First-principles data

K-ended cubic perovskite-structured KMgF3 (001) covered by Rh (111) was studied in r²SCAN+rVV10, where its interfacial distance equals 2.89 Å.
Within r²SCAN+rVV10, γ-LiAlO2-structured LiAlO2 (100) covered by Pd (111) is found to have an interfacial distance of 2.13 Å.
antifluorite-structured Li2O (111) covered by Sb (0001) was studied in r²SCAN+rVV10, where its interfacial distance equals 2.88 Å.
Within r²SCAN+rVV10, Ru(0001) on K-ended KMgF3(001) (cubic perovskite structure) is found to have an interfacial distance of 3.05 Å.
Ag(001) on SiO2(111) (α-cristobalite structure) was studied in r²SCAN+rVV10, where its interfacial distance equals 2.67 Å.
Pt3Sn(111) on SiO2(0001) (quartz structure) was studied in r²SCAN+rVV10, where its interfacial distance equals 3.21 Å.
MoO3 on WSe2 was studied in r²SCAN+rVV10 (remark: unreliable, as it has next to no gap), where its interlayer distance equals 2.946 Å.
Within r²SCAN+rVV10, litharge-structured PbO (001) covered by Bi (0001) is found to have an interfacial distance of 3.03 Å.
WSSe monolayer (Se side down) contacted by Sb (01-12) was studied in r²SCAN+rVV10, where its interlayer distance equals 3.505 Å.
C (111) (diamond type) covered by Cd (0001) was studied in r²SCAN+rVV10, where its interfacial distance equals 3.00 Å.
Ag(111) on KBr(001) (rock salt structure) was studied in r²SCAN+rVV10, where its interfacial distance equals 3.12 Å.
matlockite-structured LaOBr (001) covered by Al (111) was studied in r²SCAN+rVV10, where its interfacial distance equals 3.53 Å.